Computed values

Crystal; Space group; Case; Functional; Remark; Result
TiSi; Pnma, orthorhombic; nickel diffusion via vacancies, Ti-site substitution plus Ti vacancy, b < c < a cell convention; PBEsol on r2SCAN geometries; "not checked against measurements; activation energies built on it missed their lab check"; "diffusion barrier along [010] 3.21 eV; upper bound on the 3D migration barrier 3.71 eV; E_saddle,max (solute hops) − E_min (solute–vacancy pair) 0.90 eV"
TiB2; P6/mmm; Sc migration by the vacancy mechanism, on Ti's site, paired with a vacancy of Ti; PBEsol on r2SCAN geometries; "not checked against measurements; activation energies built on it missed their lab check"; "migration barrier within the (001) plane 6.16 eV; upper bound on the 3D migration barrier 9.38 eV; E_saddle,max (solute hops) − E_min (solute–vacancy pair) 5.33 eV"
AlOs; Pm-3m, cubic; gallium diffusion via vacancies, replacing osmium, with an osmium-site vacancy as its partner; optB86b-vdW on r2SCAN geometries; "not checked against measurements; an upper bound; activation energies built on it missed their lab check"; "migration energy for three-dimensional diffusion 2.98 eV; E_saddle,max (solute hops) − E_min (solute–vacancy pair) 2.24 eV"
diffusion of the pair of substitutional P and a vacancy on Si sites in bulk tetragonal WSi2; -; -; RPBE; the same calculation in r2SCAN missed its lab check; E_mig 0.89 eV
TaTiN2; I41/amd, tetragonal; interstitial sodium diffusion, ordered phase of the alloy; PBEsol on r2SCAN geometries; not checked against measurements; "diffusion barrier along [100] 0.82 eV; migration energy for three-dimensional diffusion 0.84 eV; formation energy of the highest transition state for Na migration, referenced to bulk Na 10.07 eV; true interstitial energy above the ground-state configuration on a host lattice site 0.15 eV; E_m for the direct interstitial mechanism, solute never residing on a host site 0.66 eV"
ZrB2; P6/mmm, hexagonal; vanadium diffusion via vacancies, replacing zirconium, with a zirconium-site vacancy as its partner; PBEsol on r2SCAN geometries; "not checked against measurements; activation energies built on it missed their lab check"; "migration barrier within the (001) plane 5.80 eV; upper bound on the 3D migration barrier 8.42 eV; E_saddle,max (solute hops) − E_min (solute–vacancy pair) 5.38 eV"
diffusion of the interstitial C along the Σ5 (310)[001] symmetric tilt grain boundary in fluorite CoSi2; -; -; PBEsol; not checked against measurements; "diffusion barrier along [001] 1.60 eV; diffusion barrier along [1-30] 2.08 eV"
Ta5N6; P63/mcm; Mn migration by the interstitial mechanism; r2SCAN; "not checked against measurements; the ideal crystal is unstable in this method; a lower path may be missing; may be a little too low, as the path may rely on the cell's periodic images"; "migration barrier within the (001) plane 3.76 eV; upper bound on the 3D migration barrier 7.37 eV; formation energy of the highest transition state for Mn migration, referenced to bulk Mn 5.24 eV"
ScAl3; Pm-3m, cubic; zirconium diffusion via vacancies, starting from Zr_Al + V_Al, lowest-energy pair with Zr moved to the Sc site; r2SCAN; "not checked against measurements; an upper bound; activation energies built on it missed their lab check"; "migration energy for three-dimensional diffusion 1.68 eV; E_saddle,max (solute hops) − E_min (solute–vacancy pair) 0.88 eV"
MoC; P-6m2, hexagonal; germanium diffusion via vacancies, replacing carbon, with a carbon-site vacancy as its partner; r2SCAN; "not checked against measurements; activation energies built on it missed their lab check"; "migration barrier within the (001) plane 2.87 eV; upper bound on the 3D migration barrier 5.00 eV; E_saddle,max (solute hops) − E_min (solute–vacancy pair) 2.49 eV"
NbN; P-6m2, hexagonal; interstitial rhodium diffusion; RPBE on r2SCAN geometries; not checked against measurements; "migration barrier within the (001) plane 2.00 eV; migration energy for three-dimensional diffusion 2.68 eV; formation energy of the highest transition state for Rh migration, referenced to bulk Rh 11.56 eV"
diffusion of the O self-interstitial along the (110) twin boundary in monoclinic HfO2; -; charge -2; r2SCAN; "this method missed its lab check; no finite-size charge correction"; "diffusion barrier along [001] 0.48 eV; E_m in the plane, perpendicular to [001] 0.92 eV; migration barrier along the easiest direction, referenced to bulk 0.26 eV"
diffusion of the pair of substitutional Cl and a vacancy on Ir sites along the Σ5 (310)[001] symmetric tilt grain boundary in CsCl-type IrAl; -; -; RPBE; "not checked against measurements; a path might leave an antisite behind; a lower path may exist"; "diffusion barrier along [1-30] 4.79 eV; migration barrier along the easiest direction, referenced to bulk -1.73 eV; migration barrier in the easiest direction minus the bulk's, plus the segregation energy -3.10 eV"
Ti2AlN; P63/mmc; Re migration by the vacancy mechanism, on Al's site, paired with a vacancy of Al; RPBE on r2SCAN geometries; "not checked against measurements; activation energies built on it missed their lab check"; "migration barrier within the (001) plane 1.03 eV; E_saddle,max (solute hops) − E_min (solute–vacancy pair) 1.03 eV"
Ti; P63/mmc, hexagonal; sodium diffusion via vacancies, replacing titanium, with a titanium-site vacancy as its partner; RPBE on r2SCAN geometries; "not checked against measurements; a structure wasn't relaxed in its final electronic state"; "migration energy for three-dimensional diffusion 0.73 eV; E_saddle,max (solute hops) − E_min (solute–vacancy pair) 0.16 eV; solute–vacancy binding enthalpy at 0 K (positive when the pair is bound) 0.37 eV"
Al3Ni2; P-3m1, trigonal; cobalt diffusion via vacancies, replacing aluminum, with an aluminum-site vacancy as its partner; r2SCAN; "not checked against measurements; an upper bound; activation energies built on it missed their lab check"; "migration barrier within the (001) plane 1.08 eV; upper bound on the 3D migration barrier 1.12 eV; E_saddle,max (solute hops) − E_min (solute–vacancy pair) 1.07 eV"
diffusion of the pair of substitutional B and a vacancy on Si sites along the Σ11 (113)[1-10] symmetric tilt grain boundary in fluorite NiSi2; -; -; PBEsol; not checked against measurements; "diffusion barrier along [1-10] 1.40 eV; diffusion barrier along [33-2] 2.57 eV"
TaN; P-62m, hexagonal; interstitial zinc diffusion; r2SCAN; not checked against measurements; "diffusion barrier along [001] 2.73 eV; migration energy for three-dimensional diffusion 2.92 eV; true interstitial energy above the ground-state configuration on a host lattice site 1.30 eV; E_m for the direct interstitial mechanism, solute never residing on a host site 1.43 eV"
W2C; P-31m; Y migration by the vacancy mechanism, on W's site, paired with a vacancy of W; r2SCAN; "not checked against measurements; activation energies built on it missed their lab check"; "diffusion barrier along [001] 3.28 eV; upper bound on the 3D migration barrier 3.56 eV; E_saddle,max (solute hops) − E_min (solute–vacancy pair) 1.76 eV"
CuAu-I ordered In0.5Ga0.5As; P-4m2, tetragonal; interstitial sulfur diffusion, an ordered alloy, path: the lowest for long-range travel within one plane, charge 0; HSE06; not checked against measurements; E_mig 0.89 eV
Ti2N; P42/mnm, tetragonal; antimony diffusion via vacancies, replacing titanium, with a titanium-site vacancy as its partner; RPBE on r2SCAN geometries; "not checked against measurements; activation energies built on it missed their lab check"; "migration energy for three-dimensional diffusion 2.57 eV; E_saddle,max (solute hops) − E_min (solute–vacancy pair) 2.02 eV"
zincblende ZnS; F-43m, cubic; indium–vacancy pair moving on the zinc sublattice, path: the lowest for long-range travel, charge -1; r2SCAN; not checked against measurements; E_mig 1.41 eV
Ru2Al3; I4/mmm; Zr migration by the vacancy mechanism, on Al's site, paired with a vacancy of Al; optB86b-vdW on r2SCAN geometries; "not checked against measurements; a lower, disordered structure isn't counted; an upper bound; activation energies built on it missed their lab check"; "migration barrier within the (001) plane 1.33 eV; upper bound on the 3D migration barrier 3.65 eV; E_saddle,max (solute hops) − E_min (solute–vacancy pair) 0.75 eV"
TiN; Fm-3m; Nb migration by the interstitial mechanism; optB86b-vdW on r2SCAN geometries; "not checked against measurements; a lower path may be missing"; "migration energy for three-dimensional diffusion 2.04 eV; formation energy of the highest transition state for Nb migration, referenced to bulk Nb 11.92 eV"